First-principles data

Sr2SnGaSi (Pm)
functional: PET-MAD-S 1.6 (machine-learned potential)
Voigt–Reuss–Hill shear modulus: 29.69 GPa
aggregate Young's modulus Y (VRH): 71.96 GPa
Hill-averaged Poisson ratio: 0.212
longitudinal sound speed in the polycrystalline material: 4.151 km s⁻¹
transverse elastic wave velocity in the polycrystal: 2.509 km s⁻¹
elastic Debye temperature θD: 273.3 K

SrAl2Se4 (I422)
functional: GGA-PBEsol
Voigt–Reuss–Hill shear modulus: 21.47 GPa
aggregate Young's modulus Y (VRH): 53.37 GPa
elastic modulus C11: 50.76 GPa
elastic modulus C12: 21.93 GPa
elastic modulus C13: 19.07 GPa

HfTa2C3 (Immm)
functional: SevenNet-0 (machine-learned potential)
Voigt–Reuss–Hill shear modulus: 131.8 GPa
aggregate Young's modulus Y (VRH): 345.4 GPa
Hill-averaged Poisson ratio: 0.310
longitudinal sound speed in the polycrystalline material: 5.902 km s⁻¹
transverse elastic wave velocity in the polycrystal: 3.096 km s⁻¹
elastic Debye temperature θD: 455.4 K

Rh3P3ICl5 (P31m)
functional: MACE-MPA-0+D3(BJ) (machine-learned potential)
Voigt–Reuss–Hill shear modulus: 9.66 GPa
aggregate Young's modulus Y (VRH): 26.58 GPa
ω_max(Γ) of the simulation cell: 460.5 cm-1
energy of mixing ΔE_mix (reference states: RhPCl2 and RhPI2, both in space group P3m1): 22.93 meV per atom
Hill-averaged Poisson ratio: 0.376